{"formula": "intact Hf–O bond close to the HfO2/Ge(001) interface", "case": "1.8 Å into the amorphous HfO2 from interface 1, the upper (001) face of Ge against HfO2, total charge 0, reaction: among the atoms of Hf-O + H2O, a step that breaks Ge-Ge, O-Hf, O-Hf, Hf-O and O-H and forms Ge-O, Hf-O, Hf-O and O-H", "xc": "HISS", "remark": "one path at one site in one model; an end point may not be fully relaxed; the path dips below its start; not checked against measurements", "relative energy of the initial state (zero: separated neutral site and H2O gas molecule) [eV]": -0.53}
{"formula": "regular Hf-O bond in the interfacial region of orthorhombic HfO2(100) on amorphous SiO2", "case": "0.6 Å into the orthorhombic HfO2 from interface 1, total charge 0, reaction: Hf-O + H2O → Hf-OH + H-O", "xc": "HSE06", "remark": "one path at one site in one model; not checked against measurements", "relative energy of the initial state (zero: separated neutral site and H2O gas molecule) [eV]": -0.48, "final-state energy, E_FS, with the bare neutral site and H2O in the gas phase as the energy zero [eV]": -0.33}